First-principles data

## ZrHfN₂ (space group Pmma, No. 51)
HSE06 hybrid DFT results
calculated band gap: 0.00 eV